DFT results

With r²SCAN+rVV10, we obtain for the reaction GeH4(g) + H* → GeH3* + H2(g) (exchange with a surface group; the molecule's Ge atom gives one of its own H atoms to the leaving group, and takes the surface's) at a surface Ge atom on H-covered Ge(110) (1.36 nm² cell) a zero-point energy correction to the adsorption energy before reaction of 0.02 eV and a zero-point vibrational energy (ZPVE) correction to the reaction energy between separated reactants and separated products of -0.10 eV.
Calculations on Cu4Zr3Si6 (I4/mmm, No. 139) (DFT-r2SCAN optimised crystal structure) with LAK + Boltzmann transport with a constant mean free path (remark: not checked against measurements) yield a Δρ_⊥/ρ_0 (orbital, averaged over three axes, Bλ = 100 T·nm) of 3.6 %, a Δρ_⊥/ρ_0 (orbital, averaged over three axes, Bλ = 1000 T·nm) of 83 %, an orbital Δρ/ρ (B ∥ I, three-axis average, Bℓ = 100 T nm) of 1.7 % and an orbital Δρ/ρ (B ∥ I, three-axis average, Bℓ = 1000 T nm) of 22 %.